DFT results

- F at the Σ5 (001) twist GB in fcc Ir, one solute atom per 0.74 nm²: RPBE (remark: only its sign in r2SCAN was checked against measurements) Rice-Wang change in work of separation per solute atom, solute at its most stable site on either fracture surface (negative if embrittling) -3.02 eV
- Pmmn Cu3Al(100) roughened by a half-monolayer strip of its own atoms between two straight steps, steps about 15.4 Å apart, 138 Å² surface cell, with the a axis shorter than b: r2SCAN meta-GGA (remark: not checked against measurements) fraction of reflected electrons with conserved in-plane wavevector 0.38, electron band-switching probability on reflection 0.48
- 4H-carborundum, C-site O adjacent to C-site O, 4H polytype, charge +1, spin 1/2, on the hexagonal site of C and the hexagonal site of C, about C1 symmetry, nucleus: Si with 4 C at 1.87 to 1.88 Å, 3.01 Å from the atom with the most spin: DD-PBE0 on HSE06 geometries (remark: this charge is never the stable one) site spin magnetisation (Voronoi-cell integration) 0.029 electrons
- amorphous In-Ga-O with In:Ga = 1:2, Ga atom (bonded to 4 O; 3.68 Å from the defect) at an O vacancy (charge 0; the missing O was bonded to 2 In and 2 Ga; nearest metals Ga at 1.5 Å, In at 1.9 Å, In at 2.3 Å, Ga at 2.5 Å and Ga at 3.4 Å): LAK on r2SCAN geometries (remark: such values missed their lab check; a learned potential made the glass) C_Q(⁷¹Ga) 18.1 MHz
- amorphous InGaZnO4, O atom (bonded to 3 In and 1 Zn; 3.24 Å from the defect) at an O vacancy (charge 0; the missing O was bonded to 1 In, 1 Ga and 2 Zn; nearest metals In at 1.7 Å, Zn at 1.9 Å, Zn at 2.1 Å, Ga at 2.6 Å and In at 3.3 Å): r2SCAN meta-GGA (remark: such values missed their lab check; a learned potential made the glass) ¹⁷O QCC (C_Q) -2.04 MHz, EFG tensor asymmetry 0.64
- anatase titania (I4_1/amd, tetragonal), Ti-site Al adjacent to O-site F, charge 0: r2SCAN meta-GGA Bader partial charge q on one oxygen atom lying 2.0 Å from the defect center -1.27 e, average Bader charge of 2 O atoms 2.1 Å from the defect center -1.26 e, Bader partial charge q on one oxygen atom lying 2.2 Å from the defect center -1.27 e, Bader partial charge q on one titanium atom lying 2.6 Å from the defect center 2.31 e, Bader partial charge q on one oxygen atom lying 2.8 Å from the defect center -1.27 e, Bader partial charge q on one titanium atom lying 3.0 Å from the defect center 2.32 e
- (100) face of β-ZrF4, reaction Zr* + 4 F* + 2 H(Me2amd)(g) → Zr vacancy + ZrF2(Me2amd)2(g) + 2 HF(g) (Me2amd = N,N'-dimethylacetamidinate) at a top Zr atom (originally bonded to 6 F), 1.54 nm² cell: rev-vdW-DF2//r2SCAN+rVV10 (remark: r2SCAN+rVV10 missed its lab check on which materials etch) ΔE_rxn per atom removed (overall reaction) 3.45 eV
- a regular Zn-O bond near the interface of amorphous Al2O3 on amorphous InGa3Zn2O8, 1.6 Å into the amorphous InGa3Zn2O8 from interface 1, total charge 0, reaction: Zn-O + H2O → Zn-OH + H-O: r2SCAN + harmonic transition-state theory (remark: one path at one site in one model; the bonds that change differ from those named; only H's modes are counted; no tunnelling; not checked against measurements) deuterium kinetic isotope effect (kH/kD) on the forward rate constant at 125 °C 2.7, deuterium kinetic isotope effect (kH/kD) on the forward rate constant at 400 °C 1.9, kr,H/kr,D at 125 °C 3.6, kr,H/kr,D at 400 °C 2.3